First-principles data

r2SCAN+D3 run on Cd2SI2 (space group P3m1) finished: energy of formation = -0.65 eV per atom
the learned potential PET-OMATPES, at its own relaxed structure and not DFT's run on Cs3FeS3 (space group C2/m) finished: volume in a learned potential, at its own relaxed structure = 35.37 Å³ per atom, formation energy in a learned potential, at its own relaxed structures = -1.167 eV per atom, energy above rivals in a learned potential, at its own relaxed structures = -44 meV per atom
r2SCAN+rVV10 run on KBiTe₂ (space group I4/mcm, #140) finished: energy of formation = -0.62 eV per atom
PBE run on Cs₄BaMnTe₄ (space group I4̄, #82) finished: net moment = 0.00 μB per atom
HSE06 run on elpasolite Rb2KGaF6 (space group Fm-3m) finished: net moment = 0.00 μB per atom
r2SCAN+U run on Ag3V2F14 (space group R-3m) finished: energy of formation = -2.25 eV per atom
r2SCAN run on LiRhAs (space group Pnma, #62) finished: volume = 15.4 Å³ per atom
HSE06 run on Ba₂SnSb₂S₆ (space group P3̄, #147) finished: calculated band gap = 2.42 eV
r2SCAN run on MgMn₃Ni₃Ir (space group R3̄m, #166) finished: largest atomic moment = 3.73 μB, magnetisation = 1.56 T, size of the spin polarisation at Fermi level = 83 %, lead of parallel spins over the best other order = 79 meV per magnetic atom
HSE06 run on LuSCl (space group P6₃mc, #186) finished: calculated least direct gap = 4.80 eV
r2SCAN run on ThCo₂B₂ (space group I4/mmm, #139) finished: shear modulus = 112 GPa, Young's modulus = 277 GPa
r2SCAN run on LiTi4Ga5 (space group P4/m) finished: net moment = 0.00 μB per atom